Computed values

In the lab, undoped MgO (Fm-3m) shows a band gap of 7.8 eV (direct).
Task: estimate the DD-r²SCANH result for Pt(Mg) in B1 MgO (1 in 27).
Answer: calculated widest gap near the Fermi level 5.441 eV, calculated gap between filled and empty levels 5.441 eV, net spin moment of the cell 2 μB and largest spin moment on one atom 1.387 μB

Task: estimate the MS-B86bl result for Ca(Zn) in spinel Ga2O4Zn (Fd-3m) (1 in 8).
Answer: calculated widest gap near the Fermi level 2.850 eV and calculated gap between filled and empty levels 2.850 eV

Task: estimate the PBEsol result for Mg(Bi) in AgBiCl6Fr2 (Fm-3m) (1 in 4).
Answer: calculated widest gap near the Fermi level 1.579 eV and calculated gap between filled and empty levels 0.000 eV

Task: estimate the HSE06+D3(BJ) result for AuAsS4 (P-1).
Answer: calculated widest gap near the Fermi level 1.914 eV and calculated gap between filled and empty levels 1.914 eV

Q: What does HSE06 give for a neutral K interstitial in KCr5S8 (C2/m) (28-atom cell) (remark: not the ground state)?
A: The calculated widest gap near the Fermi level is 1.465 eV, the calculated gap between filled and empty levels is 0.000 eV, the net spin moment of the cell is 31 μB and the largest spin moment on one atom is 3.169 μB.

Experiment gives HgSe (F-43m) a band gap of 0.0 eV (zero-gap material).
Q: What does DSH give for cinnabar-type HgSe?
A: The calculated widest gap near the Fermi level is 1.970 eV and the calculated gap between filled and empty levels is 1.970 eV.

In experiments on undoped GeN2Zn (Pna21), the band gap is 3.4 eV (photoluminescence).
Q: What does HSE06 give for a vanadium-for-Ge substitution in orthorhombic GeN2Zn (Pna2_1) (1 in 8) (remark: doubtful)?
A: The calculated widest gap near the Fermi level is 2.516 eV.

Task: estimate the HSE06 result for neutral Sc(Ga) in AlGaN3Sc (P6_3mc) (36-atom cell).
Answer: calculated widest gap near the Fermi level 4.344 eV and calculated gap between filled and empty levels 4.344 eV

Q: What does r2SCAN give for Al2CaSe4 (Cccm)?
A: The calculated widest gap near the Fermi level is 3.535 eV and the calculated gap between filled and empty levels is 3.535 eV.

Task: estimate the TASK result for neutral Sc(i) in IO6PbSc (P312) (27-atom cell).
Answer: calculated widest gap near the Fermi level 1.248 eV and calculated gap between filled and empty levels 0.477 eV

Task: estimate the DD-RSH-CAM result for Al5As3GaSb3 (Pmm2).
Answer: calculated widest gap near the Fermi level 1.379 eV and calculated gap between filled and empty levels 1.379 eV

Task: estimate the rev-vdW-DF2 result for Ce(Ti) in tetragonal O3PbTi (P4mm) (1 in 8).
Answer: calculated widest gap near the Fermi level 1.788 eV and calculated gap between filled and empty levels 1.788 eV